HSE06-D3(BJ) on r2SCAN+rVV10 geometries predicts that a bilayer of GaSe-type GaInSe2 (Se-Ga-In-Se from the bottom) in AbbA CaaC stacking (sites lettered from the bottom, anions in capitals) (remark: not checked against measurements; sensitive to the layer spacing, which this method didn't relax) has a stacking energy relative to AbbA BccB of 4.73 meV per unit cell.

r2SCAN+rVV10 gives a bilayer of GaSe-type GaInTe2 (Te-Ga-In-Te from the bottom) with its upper layer shifted 1/6 of the cell's long diagonal from AbbA AbbA stacking (sites lettered from the bottom, anions in capitals, AbbA BccB is at 1/3) (remark: not checked against measurements) a stacking energy relative to AbbA BccB of 58.77 meV per unit cell, a vdW gap d_vdW (atomic plane to atomic plane) of 3.930 Å and a change in electrostatic potential from the bottom vacuum to the top vacuum of -223.4 mV.